First-principles data

When MoP (P63/mmc) (started as NiAs type) is calculated with PET-OMat-S (machine-learned potential), the energy relative to the WC type structure is 89.02 meV/atom. We ran MACE-MPA-0 (machine-learned potential) on NbN (Fm-3m) and found that its energy relative to the WC type structure is 158.4 meV/atom.